Simulation summary

crystal  symmetry  system  theory  remark  maximum stable charge state [e]  lowest stable charge state [e]
beta-Ga2O3  C2/m  H on O's site, on the 4i site with 3 Ga neighbours at a mean 1.87 Å  r2SCAN with HSE06 band edges  a charge may not be stable; a further charge may be stable; this method missed its lab check  1  -1